PdNiCl₆ [R3̄] by PBEsol (remark: not the ground state) => bulk modulus 41 GPa
Cd₃HgS₂Te₂ [P3m1] by r²SCAN => energy of formation -0.53 eV/atom